Computed values

In the lab, KCu4S3 (P4/mmm) shows a resistivity of 250 μΩ cm (298 K). We ran r²SCAN on tetragonal KCu4S3 (P4/mmm, No. 123) (remark: doubtful) and found that its ρ(300 K) is 76.8 μΩ·cm. We ran HSE06 on tetragonal Zr4WCr (P4/mmm, No. 123) and found that its computed band gap is 0.00 eV. We ran optB86b-vdW on monoclinic Ba2SnS3 (C2/c, No. 15) and found that its me* is 0.71 m_0. When orthorhombic Hg4Se2STe (Amm2, No. 38) is calculated with HSE06, the formation enthalpy is -0.27 eV per atom. We ran CHGNet 0.3.0 (machine-learned potential) on tetragonal Cd2SSe (I4_1/amd, No. 141) (+0.75% biaxial strain parallel to (001)) and found that its cell volume per atom is 22.6 Å³ per atom. We ran PBEsol on B2 CoFe (Pm-3m) (-3% biaxial strain in the (111) plane, other dimensions held) and found that its lowest zone-centre optic mode frequency (negative when imaginary) is 259.7 1/cm. When orthorhombic Sr2PtAu (Amm2, No. 38) is calculated with r²SCAN, the lowest zone-centre optic mode frequency (negative when imaginary) is 63.24 1/cm. We ran LDA on tetragonal Na2PH (I4mm, No. 107) and found that its computed minimum direct band gap is 1.342 eV. We ran MACE-MPA-0 (machine-learned potential) on tetragonal BaSr2SnO (P4/mmm, No. 123) (remark: without LO-TO splitting) and found that its highest phonon wavenumber at q = 0 (without LO–TO splitting) is 195 1/cm. We ran PET-OMat-S (machine-learned potential) on tetragonal CsKNa2Te2 (P4mm, No. 99) and found that its cell volume per atom is 39.0 Å³ per atom. We ran PBEsol on orthorhombic WTiC2 (Amm2, No. 38) and found that its average DOS within approximately ±0.2 eV of the Fermi level is 0.574 states/eV per atom, its G_Hill is 153.8 GPa, its VRH-averaged elastic modulus E is 394.3 GPa, its Poisson's ratio νH in the Hill approximation is 0.281, its aggregate compressional wave velocity VP is 7.022 km/s and its transverse sound velocity vt of the polycrystalline aggregate is 3.873 km/s. When trigonal Mg2Al2Te4Se (P-3m1, No. 164) (under uniaxial strain of -0.5% in the [1-100] direction) is calculated with HSE06+D3, the computed band gap is 1.51 eV.